Relaxed structures from a DFT study of the etch step (*O)3Si(OSi(CH3)3) + HF(g) + H2O(g) → (*O)2SiF(OSi(CH3)3) + *OH + H2O(g) (HF breaking the Si-O back bond, with H2O as the proton's relay) on amorphous SiO2 with 2.1 OSiMe3 and 2.1 OH per nm²

They can include metastable forms, forms that only their symmetry keeps from distorting, and reference structures, such as a clean host or a free molecule. Many lattices were held, and may come from another functional. Learned potentials proposed many of the starting structures, and made any amorphous part.

A slab (9 C, 1 F, 39 H, 61 O and 32 Si atoms), relaxed in r2SCAN+rVV10 with the first 34 atoms held:
142
Lattice="12.0481 0 0 -0.1842 12.0409 0 0 0 27.5" pbc="T T F"
H 6.495 8.504 6
H 1.397 2.37 6.221
H 5.891 4.253 6.189
H 11.44 11.547 6.235
O 0.269 11.591 6.618
O 0.771 2.226 6.933
O 8.161 3.645 7.092
H 10.633 4.226 7.212
Si 6.606 3.958 7.436
Si 6.571 8.685 7.449
Si 0.771 0.764 7.654
O 7.192 10.182 7.743
H 2.94 4.14 7.884
Si 9.444 3.98 8.027
O 5.941 2.668 8.148
O 7.549 7.546 8.092
O 5.076 8.57 8.086
O 2.237 0.405 8.21
O 6.488 5.182 8.481
O 9.145 0.083 8.704
O 11.695 0.874 8.784
O 9.067 5.368 8.81
O 3.884 10.753 8.875
O 9.703 2.679 8.951
Si 7.654 6.183 8.968
Si 7.948 10.878 9
Si 3.326 0.06 9.347
Si 10.2 1.178 9.301
Si 4.285 9.267 9.312
O 8.806 9.659 9.647
O 2.968 8.441 9.835
O 6.863 11.426 10.101
O 5.329 9.28 10.562
O 2.308 11.819 10.685
Si 3.013 4.298 9.331
O 3.011 5.894 9.466
O 4.471 1.163 9.66
Si 5.361 2.516 9.664
O 4.382 3.748 9.991
O 1.804 3.601 10.158
O 7.292 6.479 10.506
Si 2.85 7.023 10.578
O 6.536 2.617 10.788
O 10.34 1.097 10.907
Si 9.187 9.48 11.219
O 1.407 6.796 11.288
O 10.662 10.033 11.49
O 11.731 3.277 11.552
O 4.134 7.03 11.586
Si 1.299 3.321 11.676
O 9.006 7.969 11.743
Si 7.093 11.497 11.703
O 9.037 3.17 11.765
Si 10.452 2.365 11.927
Si 4.978 8.393 11.92
Si 7.599 2.445 12.001
Si 7.671 7.066 11.951
Si 2.004 0.296 12.135
O 7.937 0.865 12.08
O 8.151 10.352 12.109
O 1.971 1.931 12.221
O 0.31 11.843 12.355
O 6.411 7.939 12.531
O 1.694 4.585 12.651
O 5.832 11.308 12.698
Si 1.162 6.129 12.753
Si 11.393 10.642 12.797
O 3.993 9.246 12.876
O 8.009 5.87 12.964
O 11.694 6.145 13.344
O 0.226 9.398 13.342
O 2.744 11.613 13.26
O 10.743 1.845 13.42
O 7.06 2.822 13.483
O 1.919 7.201 13.733
O 10.306 11.28 13.842
Si 3.366 10.279 13.958
H 7.934 10.312 14.283
Si 5.931 11.324 14.348
Si 1.122 8.5 14.351
Si 10.28 0.743 14.503
Si 8.547 5.692 14.482
O 9.212 4.218 14.606
Si 7.349 1.94 14.848
H 5.062 4.245 14.778
O 6.197 0.794 14.864
O 8.74 1.101 14.862
Si 11.259 6.53 14.889
O 9.662 6.819 14.858
O 2.271 9.503 14.883
O 7.158 10.383 14.857
O 4.559 10.724 14.939
H 9.981 4.156 15.19
H 6.471 5.502 15.306
O 0.044 7.852 15.381
O 7.293 5.973 15.488
H 3.694 3.714 15.712
O 11.177 0.845 15.826
C 4.656 4.228 15.798
O 11.591 5.286 15.849
H 4.438 5.258 16.102
O 7.133 2.837 16.156
H 10.496 9.781 16.188
H 7.086 7.552 16.317
H 7.218 9.092 16.269
H 1.298 11.078 16.676
H 9.073 10.654 16.781
H 4.519 1.191 16.908
H 0.744 2.79 16.911
O 7.167 8.341 16.883
Si 5.784 3.324 17.011
C 10.121 10.414 16.997
Si 11.104 11.972 17.227
H 1.977 4.014 17.252
H 9.698 3.572 17.509
Si 11.768 4.964 17.492
C 0.859 11.634 17.509
H 1.612 0.519 17.63
C 1.006 3.623 17.571
C 4.89 1.847 17.699
H 8.402 7.96 17.689
H 10.129 9.805 17.905
H 6.878 5.322 18.004
H 9.398 5.263 17.977
H 1.243 6.857 17.985
C 10.093 4.423 18.074
F 9.151 7.582 18.185
H 4.029 2.18 18.291
H 11.589 7.299 18.255
H 9.512 1.183 18.409
H 5.533 1.254 18.356
C 6.37 4.43 18.377
C 0.28 6.501 18.365
H 1.002 11.034 18.414
C 10.551 0.913 18.622
H 1.125 3.231 18.585
H 11.103 1.836 18.816
H 7.072 3.897 19.027
H 5.526 4.755 18.994
H 10.108 4.135 19.13
H 0.395 6.301 19.435
H 10.558 0.319 19.542

A slab (9 C, 1 F, 37 H, 60 O and 32 Si atoms), relaxed in r2SCAN+rVV10 with the first 34 atoms held:
139
Lattice="12.0481 0 0 -0.1842 12.0409 0 0 0 27.5" pbc="T T F"
H 6.495 8.504 6
H 1.397 2.37 6.221
H 5.891 4.253 6.189
H 11.44 11.547 6.235
O 0.269 11.591 6.618
O 0.771 2.226 6.933
O 8.161 3.645 7.092
H 10.633 4.226 7.212
Si 6.606 3.958 7.436
Si 6.571 8.685 7.449
Si 0.771 0.764 7.654
O 7.192 10.182 7.743
H 2.94 4.14 7.884
Si 9.444 3.98 8.027
O 5.941 2.668 8.148
O 7.549 7.546 8.092
O 5.076 8.57 8.086
O 2.237 0.405 8.21
O 6.488 5.182 8.481
O 9.145 0.083 8.704
O 11.695 0.874 8.784
O 9.067 5.368 8.81
O 3.884 10.753 8.875
O 9.703 2.679 8.951
Si 7.654 6.183 8.968
Si 7.948 10.878 9
Si 3.326 0.06 9.347
Si 10.2 1.178 9.301
Si 4.285 9.267 9.312
O 8.806 9.659 9.647
O 2.968 8.441 9.835
O 6.863 11.426 10.101
O 5.329 9.28 10.562
O 2.308 11.819 10.685
Si 2.982 4.28 9.337
O 2.892 5.869 9.505
O 4.461 1.172 9.655
Si 5.348 2.524 9.66
O 4.373 3.764 9.979
O 1.796 3.526 10.154
O 7.381 6.426 10.546
Si 2.907 7.028 10.6
O 6.51 2.617 10.795
O 10.298 1.051 10.902
Si 9.187 9.504 11.214
O 1.544 6.951 11.442
O 11.691 3.213 11.497
O 4.264 6.97 11.493
O 10.635 10.121 11.471
O 9.009 3.158 11.728
Si 1.263 3.266 11.668
H 10.988 5.542 11.674
O 9.072 7.984 11.7
Si 7.06 11.476 11.709
Si 10.405 2.321 11.906
Si 5.041 8.353 11.898
Si 7.572 2.437 12.003
Si 7.76 7.073 11.986
Si 1.978 0.245 12.146
O 7.888 0.853 12.108
O 8.122 10.335 12.109
O 1.936 1.89 12.244
O 0.287 11.809 12.411
O 11.333 5.95 12.476
O 6.477 7.943 12.509
O 1.565 4.576 12.614
Si 0.898 6.084 12.644
O 5.782 11.265 12.675
Si 11.298 10.662 12.842
O 3.993 9.124 12.852
O 8.173 6.023 13.118
O 2.71 11.5 13.23
O 10.665 1.847 13.405
O -0.031 9.355 13.445
O 7.076 2.839 13.492
H 10.603 4.607 13.855
Si 3.305 10.141 13.913
O 10.203 11.322 13.858
O 1.12 6.958 13.987
H 7.869 10.263 14.319
Si 5.857 11.265 14.331
Si 10.21 0.776 14.526
O 9.871 4.484 14.473
Si 0.811 8.482 14.508
Si 8.908 5.788 14.56
O 2.192 9.304 14.742
O 6.108 0.762 14.811
Si 7.254 1.907 14.834
O 8.68 1.142 14.928
O 7.091 10.382 14.876
O 4.479 10.642 14.903
O 9.749 7.13 14.984
H 3.975 2.756 15.116
H 4.539 4.432 15.237
O 7.817 5.51 15.718
O 11.177 0.868 15.784
C 4.221 3.56 15.818
O -0.073 8.358 15.849
H 7.566 4.58 15.86
O 6.977 2.848 16.117
H 3.303 3.834 16.347
Si 10.666 7.496 16.278
F 11.216 6.129 16.873
H 6.887 7.563 16.869
Si 5.55 3.044 17.012
H 10.853 3.707 17.036
H 4.866 0.66 17.164
H 1.532 2.156 17.151
Si 11.281 1.287 17.389
H 9.362 2.841 17.407
O 9.861 8.291 17.401
H 6.924 9.261 17.354
H 1.547 0.432 17.544
C 10.427 2.913 17.654
C 7.02 8.235 17.722
C 1.052 1.384 17.759
H 6.203 5.313 17.77
C 5.142 1.448 17.869
H 9.206 11.911 18.057
C 5.919 4.373 18.25
H 10.712 11 18.166
H 8.815 5.504 18.307
H 6.204 8.051 18.429
C 10.259 11.978 18.351
H 5.986 1.092 18.469
H 4.295 1.597 18.547
Si 8.669 7.972 18.53
H 10.502 3.228 18.7
H 1.232 1.625 18.811
H 6.736 4.075 18.913
H 5.038 4.564 18.87
C 8.91 6.224 19.124
H 10.475 0.126 19.429
H 9.904 6.1 19.565
H 8.657 10.174 19.685
H 8.168 5.97 19.887
C 8.896 9.144 19.956
H 9.923 9.125 20.333
H 8.235 8.851 20.778

A slab (9 C, 1 F, 37 H, 60 O and 32 Si atoms), relaxed in r2SCAN+rVV10 with the first 34 atoms held:
139
Lattice="12.0481 0 0 -0.1842 12.0409 0 0 0 27.5" pbc="T T F"
H 6.495 8.504 6
H 1.397 2.37 6.221
H 5.891 4.253 6.189
H 11.44 11.547 6.235
O 0.269 11.591 6.618
O 0.771 2.226 6.933
O 8.161 3.645 7.092
H 10.633 4.226 7.212
Si 6.606 3.958 7.436
Si 6.571 8.685 7.449
Si 0.771 0.764 7.654
O 7.192 10.182 7.743
H 2.94 4.14 7.884
Si 9.444 3.98 8.027
O 5.941 2.668 8.148
O 7.549 7.546 8.092
O 5.076 8.57 8.086
O 2.237 0.405 8.21
O 6.488 5.182 8.481
O 9.145 0.083 8.704
O 11.695 0.874 8.784
O 9.067 5.368 8.81
O 3.884 10.753 8.875
O 9.703 2.679 8.951
Si 7.654 6.183 8.968
Si 7.948 10.878 9
Si 3.326 0.06 9.347
Si 10.2 1.178 9.301
Si 4.285 9.267 9.312
O 8.806 9.659 9.647
O 2.968 8.441 9.835
O 6.863 11.426 10.101
O 5.329 9.28 10.562
O 2.308 11.819 10.685
Si 2.987 4.283 9.335
O 2.894 5.871 9.505
O 4.457 1.173 9.654
Si 5.343 2.524 9.655
O 4.383 3.772 9.975
O 1.815 3.518 10.15
O 7.385 6.424 10.552
Si 2.901 7.028 10.601
O 6.505 2.596 10.787
O 10.268 1.05 10.908
Si 9.2 9.506 11.209
O 11.696 3.155 11.434
O 1.545 6.971 11.444
O 4.269 6.966 11.487
O 10.648 10.117 11.484
O 8.985 3.159 11.742
Si 1.243 3.27 11.651
O 9.097 7.977 11.708
Si 7.065 11.463 11.708
Si 10.394 2.344 11.894
Si 5.035 8.35 11.887
Si 7.561 2.419 11.995
Si 7.756 7.078 11.98
Si 1.991 0.261 12.148
O 7.883 0.837 12.12
O 8.131 10.324 12.103
O 1.939 1.901 12.245
O 11.31 5.912 12.347
H 10.726 6.68 12.369
O 0.309 11.799 12.445
O 6.482 7.965 12.497
O 1.497 4.585 12.598
Si 0.84 6.094 12.613
O 5.798 11.239 12.69
O 3.986 9.124 12.836
Si 11.295 10.672 12.86
O 8.172 6.086 13.175
O 2.749 11.528 13.226
O 10.646 1.903 13.416
O 7.029 2.805 13.477
O -0.087 9.354 13.504
Si 3.313 10.15 13.893
O 10.186 11.357 13.851
O 1.128 6.975 13.955
Si 5.869 11.221 14.341
Si 10.207 0.816 14.52
H 4.233 3.296 14.534
Si 0.832 8.479 14.505
H 7.958 10.419 14.478
H 5.013 4.873 14.731
O 2.191 9.335 14.719
O 6.131 0.706 14.848
Si 7.23 1.893 14.824
Si 8.469 6.33 14.774
O 8.67 1.154 14.928
O 9.889 7.135 14.941
O 7.085 10.275 14.868
O 4.496 10.593 14.904
H 7.104 8.1 15.198
C 4.471 4.082 15.26
O 7.253 7.175 15.442
H 3.522 4.505 15.606
O 8.673 4.944 15.556
H 7.963 4.308 15.746
O 11.153 0.907 15.797
O 0.025 8.315 15.893
O 6.941 2.869 16.077
Si 10.83 7.335 16.255
Si 5.462 3.429 16.69
F 11.44 5.931 16.662
H 4.35 1.223 16.815
H 0.376 10.688 17.318
Si 11.156 0.641 17.44
H 6.427 5.594 17.379
H 9.379 10.779 17.378
H 1.527 0.122 17.472
C 4.607 2.009 17.529
O 10.025 7.961 17.479
H 8.705 0.273 17.609
C 0.431 11.663 17.814
C 5.906 4.775 17.884
C 9.419 11.751 17.882
H 3.68 2.35 18.002
H 0.037 2.876 17.95
H 10.325 2.898 17.996
H 7.039 7.826 18.07
H 5.235 1.566 18.308
C 11.206 2.305 18.264
H 5.002 5.193 18.34
H 8.94 5.253 18.327
H 6.547 4.403 18.688
H 7.588 9.349 18.776
Si 9.333 7.61 18.949
C 7.595 8.262 18.904
H 0.534 11.482 18.888
H 9.374 11.562 18.96
C 9.387 5.766 19.184
H 10.417 5.41 19.276
H 11.232 2.215 19.354
H 7.059 8.029 19.829
H 8.842 5.462 20.084
H 10.369 9.554 20.074
H 11.382 8.115 20.242
C 10.348 8.474 20.248
H 9.94 8.304 21.249

A slab (9 C, 1 F, 37 H, 60 O and 32 Si atoms), relaxed in r2SCAN+rVV10 with the first 34 atoms held:
139
Lattice="12.0481 0 0 -0.1842 12.0409 0 0 0 27.5" pbc="T T F"
H 6.495 8.504 6
H 1.397 2.37 6.221
H 5.891 4.253 6.189
H 11.44 11.547 6.235
O 0.269 11.591 6.618
O 0.771 2.226 6.933
O 8.161 3.645 7.092
H 10.633 4.226 7.212
Si 6.606 3.958 7.436
Si 6.571 8.685 7.449
Si 0.771 0.764 7.654
O 7.192 10.182 7.743
H 2.94 4.14 7.884
Si 9.444 3.98 8.027
O 5.941 2.668 8.148
O 7.549 7.546 8.092
O 5.076 8.57 8.086
O 2.237 0.405 8.21
O 6.488 5.182 8.481
O 9.145 0.083 8.704
O 11.695 0.874 8.784
O 9.067 5.368 8.81
O 3.884 10.753 8.875
O 9.703 2.679 8.951
Si 7.654 6.183 8.968
Si 7.948 10.878 9
Si 3.326 0.06 9.347
Si 10.2 1.178 9.301
Si 4.285 9.267 9.312
O 8.806 9.659 9.647
O 2.968 8.441 9.835
O 6.863 11.426 10.101
O 5.329 9.28 10.562
O 2.308 11.819 10.685
Si 2.979 4.28 9.336
O 2.89 5.869 9.505
O 4.461 1.171 9.656
Si 5.344 2.525 9.656
O 4.37 3.763 9.98
O 1.794 3.517 10.146
O 7.383 6.406 10.553
Si 2.897 7.027 10.602
O 6.514 2.614 10.782
O 10.301 1.062 10.907
Si 9.198 9.502 11.21
O 1.537 6.954 11.441
O 11.684 3.224 11.491
O 4.262 6.966 11.489
O 10.647 10.116 11.476
Si 1.259 3.274 11.661
O 9.071 7.984 11.69
Si 7.071 11.47 11.707
O 9.003 3.164 11.757
Si 10.405 2.332 11.914
H 10.952 5.296 11.917
Si 5.036 8.347 11.888
Si 7.566 2.428 11.993
Si 7.762 7.074 11.98
Si 1.984 0.25 12.147
O 7.899 0.849 12.096
O 8.136 10.337 12.106
O 1.925 1.893 12.24
O 0.3 11.799 12.434
O 11.32 5.981 12.483
O 6.477 7.952 12.499
O 1.561 4.58 12.6
Si 0.873 6.084 12.639
O 5.802 11.263 12.689
O 3.991 9.129 12.836
Si 11.299 10.657 12.852
O 8.175 6.074 13.17
O 2.739 11.521 13.227
O 10.665 1.88 13.426
O 7.031 2.803 13.475
O -0.056 9.357 13.491
O 10.191 11.337 13.848
Si 3.313 10.146 13.898
O 1.154 6.972 13.967
Si 5.869 11.228 14.341
H 7.944 10.382 14.444
Si 10.208 0.787 14.523
Si 0.837 8.477 14.508
H 4.234 3.28 14.583
O 2.201 9.326 14.73
Si 7.235 1.891 14.824
H 5.018 4.857 14.764
Si 8.476 6.311 14.767
O 6.129 0.712 14.855
O 8.67 1.143 14.911
O 7.08 10.277 14.865
O 4.495 10.602 14.903
O 9.853 7.168 14.982
H 7.057 8.024 15.21
C 4.482 4.068 15.302
O 7.221 7.099 15.442
O 8.716 4.914 15.524
H 7.999 4.291 15.733
H 3.539 4.493 15.66
O 11.138 0.866 15.812
O 0.019 8.326 15.888
O 6.966 2.866 16.081
Si 10.804 7.385 16.28
Si 5.495 3.419 16.72
F 11.391 5.982 16.727
H 4.337 1.231 16.862
H 6.458 5.587 17.406
H 8.625 0.174 17.537
Si 11.011 0.857 17.472
O 10.027 8.062 17.497
C 4.661 1.995 17.574
H 9.805 3.002 17.607
H 9.508 10.8 17.555
H 1.417 0.696 17.726
H 11.541 3.272 17.677
H 0.48 11.136 17.759
C 5.949 4.762 17.912
H 6.997 7.924 17.937
C 9.38 11.819 17.936
C 10.74 2.61 18.019
C 0.556 0.132 18.096
H 3.779 2.345 18.12
H 5.33 1.519 18.297
H 5.048 5.17 18.383
H 8.89 5.374 18.365
H 7.517 9.483 18.59
H 6.601 4.387 18.706
C 7.516 8.404 18.772
Si 9.248 7.755 18.932
H 9.274 11.755 19.024
H 10.68 2.688 19.109
H 0.6 0.133 19.189
C 9.285 5.919 19.228
H 10.307 5.566 19.392
H 6.938 8.217 19.683
H 8.686 5.646 20.103
H 10.226 9.731 20.057
H 11.217 8.295 20.329
C 10.187 8.658 20.261
H 9.719 8.519 21.24

A slab (9 C, 1 F, 37 H, 60 O and 32 Si atoms), relaxed in r2SCAN+rVV10 with the first 34 atoms held:
139
Lattice="12.0481 0 0 -0.1842 12.0409 0 0 0 27.5" pbc="T T F"
H 6.495 8.504 6
H 1.397 2.37 6.221
H 5.891 4.253 6.189
H 11.44 11.547 6.235
O 0.269 11.591 6.618
O 0.771 2.226 6.933
O 8.161 3.645 7.092
H 10.633 4.226 7.212
Si 6.606 3.958 7.436
Si 6.571 8.685 7.449
Si 0.771 0.764 7.654
O 7.192 10.182 7.743
H 2.94 4.14 7.884
Si 9.444 3.98 8.027
O 5.941 2.668 8.148
O 7.549 7.546 8.092
O 5.076 8.57 8.086
O 2.237 0.405 8.21
O 6.488 5.182 8.481
O 9.145 0.083 8.704
O 11.695 0.874 8.784
O 9.067 5.368 8.81
O 3.884 10.753 8.875
O 9.703 2.679 8.951
Si 7.654 6.183 8.968
Si 7.948 10.878 9
Si 3.326 0.06 9.347
Si 10.2 1.178 9.301
Si 4.285 9.267 9.312
O 8.806 9.659 9.647
O 2.968 8.441 9.835
O 6.863 11.426 10.101
O 5.329 9.28 10.562
O 2.308 11.819 10.685
Si 3.002 4.292 9.332
O 2.945 5.884 9.506
O 4.468 1.17 9.663
Si 5.361 2.524 9.666
O 4.381 3.76 9.987
O 1.803 3.539 10.129
O 7.256 6.495 10.49
Si 2.809 7.033 10.603
O 6.54 2.637 10.787
O 10.375 1.102 10.904
Si 9.198 9.463 11.222
O 1.362 6.794 11.339
O 11.734 3.328 11.567
O 4.104 7.045 11.6
O 10.681 9.979 11.558
Si 1.31 3.311 11.658
O 8.99 7.947 11.712
Si 7.118 11.499 11.707
O 9.059 3.179 11.778
Si 10.475 2.37 11.917
Si 7.636 7.076 11.94
Si 4.967 8.404 11.917
O 7.962 0.879 12.044
Si 7.611 2.456 11.994
Si 2.028 0.277 12.147
O 8.175 10.354 12.102
O 1.917 1.906 12.223
O 0.396 11.698 12.439
O 6.403 7.982 12.528
O 1.791 4.572 12.598
O 5.883 11.323 12.737
Si 1.244 6.1 12.821
O 7.894 5.863 12.941
O 3.999 9.286 12.855
Si 11.401 10.564 12.887
O 2.862 11.696 13.246
O 10.79 1.846 13.4
O 7.076 2.818 13.483
O 0.107 9.282 13.541
O 2.019 7.263 13.686
O 11.931 5.941 13.755
Si 3.438 10.342 13.942
O 10.362 11.291 13.913
H 10.102 4.512 14.035
H 7.703 9.847 14.321
Si 1.224 8.507 14.421
Si 6.013 11.325 14.39
Si 10.317 0.766 14.509
H 4.119 4.266 14.532
Si 8.341 5.769 14.504
O 9.339 4.485 14.624
O 8.777 1.124 14.818
Si 7.381 1.935 14.83
O 8.989 7.248 14.781
O 2.311 9.608 14.848
O 6.242 0.794 14.938
O 7.278 10.476 14.913
O 4.624 10.725 14.949
H 3.15 2.936 15.178
Si 0.161 6.168 15.385
H 1.943 0.164 15.518
C 3.772 3.791 15.456
O 7.115 5.542 15.53
H 3.897 7.029 15.576
O 0.469 7.752 15.645
H 6.953 4.604 15.737
H 9.193 7.457 15.697
O 11.166 0.968 15.849
O 1.344 5.201 15.824
H 4.654 3.405 15.976
O 7.241 2.888 16.121
H 11.336 9.986 16.21
F 10.947 5.851 16.267
Si 2.846 4.999 16.52
C 1.795 0.379 16.579
C 3.723 6.637 16.583
H 2.155 1.397 16.756
Si 0 0.23 17.043
H 4.708 6.52 17.047
H 2.247 11.734 17.145
H 3.166 7.387 17.152
C 11.281 10.508 17.168
H 10 3.308 17.345
H 8.616 0.427 17.484
H 10.235 10.48 17.491
Si 7.648 2.7 17.739
H 9.054 4.712 17.831
H 6.895 0.346 17.873
H 11.87 9.933 17.889
C 9.213 3.647 18.024
C 7.826 0.88 18.088
H 2.097 3.346 18.216
C 2.521 4.354 18.236
H 6.034 4.457 18.369
H 5.31 2.846 18.518
C 11.725 1.124 18.641
H 11.962 2.189 18.56
C 6.223 3.425 18.685
H 3.436 4.321 18.833
H 1.808 5.003 18.755
H 10.68 1.037 18.951
H 8.069 0.712 19.143
H 9.572 3.536 19.051
H 0.298 0.703 19.438
H 6.421 3.438 19.761
